Computed values

Q: What does BEEF-vdW give for CrPt4Au3 (I4/mmm)?
A: The theoretical E_g is 0.00 eV.